compound  case  theory  remark  result
CO2 on Ni/Si-terminated NiSi(111) with 8.6 preadsorbed CO per nm²  slab cell with a surface area of 1.16 nm²  rev-vdW-DF2  the layer rearranges into a higher form than its reference, and a lower one may exist  minimum bond length from adsorbed-species oxygen to surface silicon 1.70 Å; minimum bond length from adsorbed-species carbon to surface silicon 2.00 Å; maximum O–C bond distance in the adsorbate 1.38 Å
H2O on the Ni-terminated (100) surface of δ-Ni2Si (axes b < a < c) bearing 15.3 Si atoms per nm²  slab cell with a surface area of 1.05 nm²  rev-vdW-DF2  -  minimum bond length from adsorbed-species oxygen to surface silicon 2.11 Å; maximum O–H bond distance in the adsorbate 0.99 Å